Computed values

r²SCAN on HSE06 geometries predicts that an As(Si)-Al(Si) pair in α-quartz SiO₂ (charge +1, spin 1/2, about C1 symmetry, nucleus: Al with 4 O at 1.68 to 1.81 Å, part of the defect, 1.81 Å from the atom with the most spin) (remark: HSE06, which gave the structure, may spread the hole too far) has a spin density integrated over the atom's Voronoi cell of -0.013 electrons.

harmonic transition-state theory on r²SCAN+rVV10//rev-vdW-DF2 gives the fragmentation CH₃CH(a) → CH₃(a) + CH(a) on (210)-oriented TiSi with silicon termination (axis convention b < c < a) (remark: the same calculation in rev-vdW-DF2 missed its lab check on barriers) a log₁₀ of the forward rate constant kf (s⁻¹) at 200 °C of -4.0, a log₁₀ of the forward rate constant kf (s⁻¹) at 300 °C of -0.9, a log₁₀ of the forward rate constant kf (s⁻¹) at 400 °C of 1.4 and a log10 kb (s⁻¹ per site, unit coverages) at 300 °C of 2.7.

binary-encounter-Bethe (BEB) theory on Hartree-Fock orbitals with an ωB97M-V threshold predicts that gaseous BH2(OH2) (name: aquadihydridoboron) (remark: not checked against measurements) has a peak total electron-impact ionisation cross-section of 5.68 Å² and an incident electron energy at maximum ionization cross section of 68 eV.

HISS + transition-state theory with a kT/h prefactor gives an O vacancy near the interface of monoclinic HfO2(001) on amorphous SiO2 (6.0 Å into the amorphous SiO2 from interface 1, total charge 0, reaction: Si-Si + H2O → Si-OH + H-Si) (remark: one path at one site in one model; may include a change elsewhere in the stack; not checked against measurements) a log10(k_forward [s⁻¹]), ZPE included, at 125 °C of -11.4, a log10(k_forward [s⁻¹]), ZPE included, at 400 °C of -1.2, a common logarithm of the zero-point-corrected back-reaction rate in s⁻¹ at 125 °C of -20.2 and a common logarithm of the zero-point-corrected back-reaction rate in s⁻¹ at 400 °C of -6.4.